First-principles data

lanthanum iridium arsenide (LaIr2As2) (No. 129) by r²SCAN -> bulk modulus 164 GPa
Mn5Co4Ru (P4/mmm) by r²SCAN -> bulk modulus 200 GPa
cobalt tin telluride (CoSn3Te) (No. 4) by r2SCAN+rVV10 -> bulk modulus 65 GPa
FePd3Al4 (P4/mmm) by r²SCAN -> bulk modulus 158 GPa
Sr2P7I (No. 198) by r2SCAN+rVV10 -> bulk modulus 34 GPa
Sr2YNi2GaO7 (No. 46) by r2SCAN+U -> bulk modulus 116 GPa
BaCu2GaAl2 (Cmcm) by r²SCAN -> bulk modulus 74 GPa
ordered CoSb0.5As0.5 (No. 59) by r²SCAN -> bulk modulus 126 GPa